DFT results

Ga1 Si1 Te1 (space group P-3m1) by r2SCAN+D4 -> rigidity modulus 22 GPa, Young's modulus 54 GPa
BaPtSi3 (space group I4mm) by r2SCAN -> rigidity modulus 59 GPa, Young's modulus 146 GPa
Al2 N1 Zr6 (space group Fm-3m) by r2SCAN -> rigidity modulus 26 GPa, Young's modulus 73 GPa
S10 Se6 Si1 Zn15 (space group R3m) by r2SCAN+rVV10 -> rigidity modulus 18 GPa, Young's modulus 50 GPa
Cu2 La1 Si2 (space group I4/mmm) by r2SCAN -> rigidity modulus 73 GPa, Young's modulus 179 GPa
BiSbS3 (space group R3m) by r2SCAN+rVV10 -> rigidity modulus 22 GPa, Young's modulus 54 GPa
wurtz-stannite Li₂CdSiS₄ by r2SCAN -> rigidity modulus 19 GPa, Young's modulus 50 GPa
Ga1 Mg2 Na1 Te4 (space group I-42m) by r2SCAN+rVV10 -> rigidity modulus 10 GPa, Young's modulus 27 GPa